First-principles data

Ru (elemental ruthenium) [Fm-3m], tensile axis [100], superimposed isotropic tension held at 2 GPa, remaining stresses relaxed, with the hydrostatically expanded crystal as the stress and strain reference / DFT (PBEsol) (remark: past the first instability in r2SCAN) / true stress at 22.5% tensile strain 50.3 GPa / true stress at 25% tensile strain 50.1 GPa / true stress at 27.5% tensile strain 49.8 GPa / true stress at 30% tensile strain 49.2 GPa
Re (rhenium) [P6₃/mmc], under uniaxial tension along [0001], all other stress components relaxed / RPBE (remark: in r2SCAN the structure is unstable, or nearly so, even before it's strained) / true stress at 15% tensile strain 49.2 GPa / true stress at 17.5% tensile strain 51.7 GPa / true stress at 20% tensile strain 52.8 GPa / true stress at 22.5% tensile strain 52.3 GPa / true stress at 25% tensile strain 50.4 GPa